Calculated properties

Task: estimate the ωB97M-V//ωB97X-D3(BJ) result for the gas-phase dissociative ionization e⁻ + PGMEA → CH3CHOC(O)CH3 + CH2OMe⁺ + 2 e⁻ (parent molecule: 1-methoxy-2-propyl acetate).
Answer: 0 K thermochemical limit for the reaction 10.50 eV

Task: estimate the HSE06-D3//r2SCAN+rVV10 result for SiMe3Cl adsorbed on bare anatase TiO2(101) (coverage 0.86 per nm², intact) (remark: not checked against measurements; at best metastable, as a reacted form is lower in r2SCAN+rVV10).
Answer: E_slab+ads − E_slab − E_ads,free -0.89 eV

Task: estimate the r2SCAN result for an O vacancy with added 2 H near the interface of amorphous SiO2 on amorphous InGaZnO4 (1.3 Å into the amorphous InGaZnO4 from interface 1) (remark: one site in one model; one charge is only metastable; the glass itself may hold the carrier; the passivant doesn't stay bonded at the defect; includes a wider rearrangement of the stack; an unsure charge correction; the same calculation in HSE06 missed its lab check).
Answer: Fermi level above the amorphous InGaZnO4 VBM at which charge states +4 and +2 have equal formation energy 1.61 eV

Task: estimate the transition-state theory on rev-vdW-DF2//r2SCAN+rVV10 result for the reaction Si2H6(g) → SiH3* + SiH3* (dissociative adsorption) at the two atoms of one dimer (bare Ge and bare Ge) on otherwise Cl-terminated Ge(001)-(2×1) (surface supercell of 2.56 nm²) (remark: r2SCAN+rVV10 missed its lab check on barriers; the saddle may be that of another motion).
Answer: log₁₀ of the rate of crossing the barrier from the gas, per free site, in s⁻¹, at p = 1 Torr and T = 300 °C 4.1, log₁₀ of the rate of crossing the barrier from the gas, per free site, in s⁻¹, at p = 1 Torr and T = 400 °C 3.7, log₁₀ of the rate of crossing the barrier from the gas, per free site, in s⁻¹, at p = 1 Torr and T = 500 °C 3.5, log10 of the rate constant in s⁻¹ from the adsorbed state at 300 °C 8.5, log10 of the rate constant in s⁻¹ from the adsorbed state at 400 °C 9.2 and log10 of the rate constant in s⁻¹ from the adsorbed state at 500 °C 9.7

Q: What does HSE06 on r2SCAN+rVV10 geometries give for antipolar o-HfO2 (Pbca) with Ce substituted at 6.25% of the cation sites (epitaxially strained to the (111) plane of the polar phase at +3% biaxial strain, in its own lowest-energy orientation, single Hf30Ce2O64 SQS) (remark: not checked against measurements)?
A: The top of the occupied states relative to that of the polar orthorhombic Pca2_1 film, anion-aligned is -0.03 eV and the conduction band edge relative to that of the polar Pca21 film, with levels aligned at the anions is -0.09 eV.

Task: estimate the r2SCAN+rVV10 result for the reaction C4H9S* → C4H8 + SH* at a full inhibitor layer of butanethiol (bound by BuSH → C4H9S* + H*; 0.7 per nm²) on dried amorphous SiO2, with strained, exposed Si and 1.4 free OH per nm² (1.45 nm² cell) (remark: this method missed its lab check on layers' densities and losses; one patch of a glass that a learned potential made; the slab has a lower form).
Answer: reaction barrier 2.45 eV, ΔE_rxn to the adsorbed products 0.93 eV, reaction energy including product desorption 1.37 eV and energy required to desorb the gaseous product 0.44 eV

Task: estimate the r2SCAN+rVV10 result for Hf0.5Zr0.5O2 with the monoclinic P21/c structure, Lu acceptors on 6.25% of the cation sublattice, O-site vacancies (1.56%) providing charge compensation (epitaxially strained to the (111) plane of the polar phase at +2% biaxial strain, in its own lowest-energy orientation, single Hf15Zr15Lu2O63 SQS) (remark: not checked against measurements).
Answer: shortest cell edge in the pseudocubic setting 4.977 Å, bpc (apc ≤ bpc ≤ cpc) 5.129 Å and maximum pseudocubic lattice parameter 5.320 Å

Q: What does r2SCAN+rVV10 give for a vacuum-separated ZrO2 (101) slab containing 5 cation planes and constructed from the tetragonal structure (space group P42/nmc) (Miller indices referred to a 3.6 × 3.6 × 5.2 Å cell, under +3% biaxial strain, clean surfaces) (remark: not checked against measurements; it may have no barrier to the lower form; only metastable)?
A: The average cation Bader charge in cation layer 1 from the surface (averaged over both surfaces) is 2.65 e, the average cation Bader charge in cation layer 2 from the surface (averaged over both surfaces) is 2.68 e and the average cation Bader charge in cation layer 3 from the surface (averaged over both surfaces) is 2.68 e.